DFT results

gas-phase dissociative ionization e⁻ + Co(OMe)2 → Co(OMe) + OCH3⁺ (rearranged) + 2 e⁻ by PBE0-D3(BJ)//ωB97X-D3(BJ) (remark: not checked against measurements; a ground state's spin is unsure) -> 0 K thermochemical threshold energy 11.11 eV
gas-phase ion-pair formation e⁻ + AlBr3(thf) → AlBr2(thf)⁺ + Br⁻ + e⁻, thf: tetrahydrofuran by ωB97M-V//ωB97X-D3(BJ) (remark: not checked against measurements) -> 0 K thermochemical threshold energy 6.89 eV
F⁺ fragment ion production via e⁻ + YOF → YO + F⁺ + 2e⁻ in the gas phase by CCSD(T)//ωB97X-D3(BJ) (remark: not checked against measurements) -> 0 K thermochemical threshold energy 23.20 eV
gas-phase dissociative ionization e⁻ + WEtF5 → WF5 + C2H5⁺ + 2 e⁻ by r2SCAN-D4//ωB97X-D3(BJ) (remark: not checked against measurements) -> 0 K thermochemical threshold energy 10.35 eV
gas-phase ion-pair formation e⁻ + AlMe(OiPr) → Al(OiPr)⁺ + CH3⁻ + e⁻ by r2SCAN-D4//ωB97X-D3(BJ) (remark: not checked against measurements) -> 0 K thermochemical threshold energy 9.92 eV
O⁺ fragment ion production via e⁻ + RuO4 → RuO3 + O⁺ + 2e⁻ in the gas phase by r2SCAN-D4//ωB97X-D3(BJ) (remark: not checked against measurements) -> 0 K thermochemical threshold energy 18.27 eV
gas-phase dissociative ionization e⁻ + RuCp(CO) → RuCp⁺ + CO + 2 e⁻ by CCSD(T)//ωB97X-D3(BJ) (remark: not checked against measurements; some of this molecule's thresholds have a large triples correction) -> 0 K thermochemical threshold energy 7.99 eV
gas-phase dissociative ionization e⁻ + PhNMe2 → C7H8N (SMILES C[N]c1ccccc1) + CH3⁺ + 2 e⁻, parent molecule: N,N-dimethylaniline by r2SCAN-D4//ωB97X-D3(BJ) -> 0 K thermochemical threshold energy 12.76 eV